{"compound": "BiGa2Sr", "space_group": "P4/mmm, No. 123", "method": "PET-MAD-S 1.6 (machine-learned potential)", "elastic modulus C44 [GPa]": 26.65, "ν_VRH": 0.269, "longitudinal sound velocity v_l (polycrystalline) [km/s]": 3.112, "isotropic aggregate V_S [km/s]": 1.748, "Debye temperature from elastic wave velocities [K]": 194.6}
{"compound": "ZnAuYLa", "space_group": "F-43m, No. 216", "method": "SOGGA", "elastic modulus C44 [GPa]": 30.37, "ν_VRH": 0.346, "longitudinal sound velocity v_l (polycrystalline) [km/s]": 3.493, "isotropic aggregate V_S [km/s]": 1.693, "Debye temperature from elastic wave velocities [K]": 197.2}